Simulation summary

transition-state theory on HSE06-D3(BJ)//r2SCAN+rVV10 with a ωB97M-V cluster correction run on α-quartz SiO2(10-10) with 7.6 vicinal silanols per 100 Å², etch step (*O)3Si(OH) + HF(g) + H2O(g) → (*O)2SiF(OH) + *OH + H2O(g) (HF breaking the Si-O back bond, with H2O as the proton's relay), supercell cross-section 1.31 nm² (remark: r2SCAN+rVV10 missed its lab check on barriers; a higher saddle may lie on the way) finished: common logarithm of the rate coefficient in s⁻¹ for crossing the barrier from the adsorbed state at 25 °C = -21.9, common logarithm of the rate coefficient in s⁻¹ for crossing the barrier from the adsorbed state at 250 °C = -7.3, common logarithm of the rate coefficient in s⁻¹ for crossing the barrier from the adsorbed state at 600 °C = 0.5